Ir(111) clean surface, reaction Et* → CH2=CH2* + H* (ligand's decomposition on a metal; following C2H6 → Et* + H), 1.02 nm² supercell | rev-vdW-DF2//r2SCAN+rVV10 (remark: not checked against measurements) | reaction energy: 0.04 eV | reaction energy (to the product, at the best site found): -0.20 eV